At the ωB97X-D3(BJ) level, the gas-phase reaction SiHF2CH3 + HF → SiHF3 + CH4 shows an entropy of activation at 298 K and 1 bar (singlet pathway, from separated reactants) of -148.4 J/(mol K) and a zero-point energy of the singlet transition state relative to the separated reactants of 0.8 kJ/mol.
At the ωB97X-D3(BJ) level, the abstraction reaction H + Al(N(CH3)2)3 → Al(CH3NCH2)(N(CH3)2)2 + H2 (gas phase) shows a Δ‡S at 298 K and 1 bar (doublet PES, referenced to separated reactants) of -82.9 J/(mol K) and a ΔZPVE from the separated reactants to the doublet TS of -5.4 kJ/mol.
According to ωB97X-D3(BJ), the gas-phase ligand exchange NiCl2 + SiH3N(CH3)2 → Ni(N(CH3)2)Cl + SiH3Cl has an entropy of activation at 298 K and 1 bar relative to the separated reactants on the triplet path of -167.4 J/(mol K) and a zero-point component of ΔH‡ for the S = 1 pathway vs. separated reactants of 4.3 kJ/mol.
According to ωB97X-D3(BJ), the gas-phase ligand exchange MoF6 + GeH4 → MoHF5 + GeH3F has an entropy of activation at 298 K and 1 bar (singlet pathway, from separated reactants) of -134.3 J/(mol K) and a zero-point energy of the singlet transition state relative to the separated reactants of 9.5 kJ/mol.
At the ωB97X-D3(BJ) level, the insertion Si(CH3)4(g) + SiCl2(g) → CH3Si(CH3)2SiCl2CH3(g) shows an entropy of activation at 298 K and 1 bar (singlet pathway, from separated reactants) of -173.6 J/(mol K) and a zero-point energy of the singlet transition state relative to the separated reactants of 5.6 kJ/mol.
At the ωB97X-D3(BJ) level, the gas-phase protolysis SiH2(OCH3)2 + H2 → SiH3OCH3 + CH3OH shows an entropy of activation at 298 K and 1 bar (singlet pathway, from separated reactants) of -123.7 J/(mol K) and a zero-point energy of the singlet transition state relative to the separated reactants of 12.1 kJ/mol.
According to ωB97X-D3(BJ), the gas-phase protolysis MoH2(EtCp)2 + HI → MoH(EtCp)2I + H2 has an entropy of activation at 298 K and 1 bar (singlet pathway, from separated reactants) of -144.7 J/(mol K) and a zero-point energy of the singlet transition state relative to the separated reactants of 5.6 kJ/mol.
According to ωB97X-D3(BJ), the gas-phase protolysis YCp3 + HCl → YCp2Cl + CpH has an entropy of activation at 298 K and 1 bar (singlet pathway, from separated reactants) of -134.5 J/(mol K) and a zero-point energy of the singlet transition state relative to the separated reactants of -1.1 kJ/mol.
At the ωB97X-D3(BJ) level, the gas-phase reaction CpTa(CO)₄ + HBr → TaBr(CO)4 + cyclopentadiene shows an entropy of activation at 298 K and 1 bar (singlet pathway, from separated reactants) of -153.5 J/(mol K) and a zero-point energy of the singlet transition state relative to the separated reactants of 3.7 kJ/mol.
At the ωB97X-D3(BJ) level, the gas-phase reaction Hf(OH)2Cl2 + H2O → Hf(OH)3Cl + HCl shows an entropy of activation at 298 K and 1 bar (singlet pathway, from separated reactants) of -142.3 J/(mol K) and a zero-point energy of the singlet transition state relative to the separated reactants of -5.6 kJ/mol.
According to ωB97X-D3(BJ), the gas-phase reaction Hf(MeCp)2(CH3)2 + Si(OH)(NH2)3 → Hf(OSi(NH2)3)(MeCp)2(CH3) + CH4 (second reactant: a molecular model of a silanol on nitride; surface modeled: silicon nitride) has an entropy of activation at 298 K and 1 bar (singlet pathway, from separated reactants) of -219.9 J/(mol K) and a zero-point energy of the singlet transition state relative to the separated reactants of 3.1 kJ/mol.
At the ωB97X-D3(BJ) level, the gas-phase reaction W(CH3)5(OH) + H2O → W(CH3)4(OH)2 + CH4 shows an entropy of activation at 298 K and 1 bar (singlet pathway, from separated reactants) of -178.8 J/(mol K) and a zero-point energy of the singlet transition state relative to the separated reactants of 6.4 kJ/mol.